First-principles data

With transition-state theory on rev-vdW-DF2//r2SCAN+rVV10 (no better than guessing on published processes), we obtain for the initial uptake of HfCl4 after the inhibitor butyl(dimethylamino)dimethylsilane (100 Pa; a layer with a one-molecule gap in each cell wherever it stays) on clean Cu(111) surface versus an a-SiO<sub>2</sub> surface with 4.1 OH groups per nm² (precursor pressure of 10 Pa) (remark: this method missed its lab check on sticking probabilities; first steps on ideal surfaces, not a film's selectivity; one patch of a glass that a learned potential made; the limits are for a further step that takes 1 s or no time; the slab has a lower form; this approach missed its lab check on selectivity; uptake on Cu(111) is rough; uptake on SiO2 may be too high) a lower limit of log10 of the uptake rate on Cu(111) over that on SiO2 (150 °C) of -7.2, a lower limit of log10 of the uptake rate on Cu(111) over that on SiO2 (250 °C) of -8.0, a lower limit of log10 of the uptake rate on Cu(111) over that on SiO2 (350 °C) of -8.5, a upper limit of log10 of the uptake rate on Cu(111) over that on SiO2 (150 °C) of 1.6, a upper limit of log10 of the uptake rate on Cu(111) over that on SiO2 (250 °C) of 2.2 and a upper limit of log10 of the uptake rate on Cu(111) over that on SiO2 (350 °C) of 2.5.